With r²SCAN+rVV10, we obtain for monoclinic CdSb<sub>2</sub>F<sub>8</sub> (C2/m) a hole mass (along b) of 1.6 m_e, a hole mass (at 6° from [101]) of 4.8 m_e and a hole mass (at 21° from c) of 5.4 m_e.

Calculations on Ag2Sc2HfS6 (P-31m) with r²SCAN yield a hole mass (in the ab plane) of 0.76 m_e and a hole mass (along c) of 0.40 m_e.

With r²SCAN+rVV10, we obtain for rhombohedral GeP<sub>2</sub>S<sub>6</sub> (R3) a hole mass (in the ab plane) of 1.4 m_e and a hole mass (along c) of 6.7 m_e.

Calculations on triclinic C<sub>17</sub>H<sub>15</sub>BrO<sub>4</sub> (P-1) with r²SCAN+rVV10 yield a hole mass (at 12° from [110]) of 3.3 m_e and a hole mass (at 12° from [1−1−1]) of 30 m_e.